Computed values

At the PBEsol level, SrPtWO6 (P312) (remark: doubtful) shows a mean electron effective mass of 2.49 m_e.